First-principles data

bare Ge(100), with buckled dimers (p(2×2)), S atom (bonded to 2 C) of intact adsorbed thiophene, coverage 0.78 per nm²
functional: r²SCAN+rVV10
shortest S-C bond distance: 1.81 Å
d_max(S–C): 1.82 Å
z − z(top heavy atom of the adsorbate-free surface): 1.9 Å